- a-Si₃N₄ gate dielectric on 4H-SiC: r2SCAN with hybrid band edges (remark: a learned potential made the glass) hole barrier 0.378 eV [measured: the interface of SiC with Si3N4: valence band offset 0.6 eV (SiC's edge is the higher, film, 6H-SiC (0001) with graphene interlayer, XPS)]